Computed values

When hexagonal CsMnF3 (P63/mmc) is calculated with r2SCAN+U, the K$_0$ is 56 GPa.
When a (11$\bar{2}$0)-oriented surface of WO$_3$ (tungsten oxide) (P6$_3$) is calculated with r2SCAN+rVV10, the ionization energy is 8.46 eV.
When K$_5$BaNb$_6$O$_{18}$ (potassium barium niobium oxide) (P$\bar{3}$m1) is calculated with DFT-r2SCAN, the V/N is 12.9 Å³/atom.
We ran the learned potential PET-MAD, at its own relaxed structure and not DFT's on Ti2RuSi (P4/mmm) and found that its mean atomic volume of the MLFF-optimized structure is 14.49 Å³/atom, its MLFF-predicted E$_{form}$ after MLFF relaxation is -0.601 eV atom⁻¹ and its formation energy with respect to competing phases, with relaxations and energies from the same ML interatomic potential is 262 meV/atom.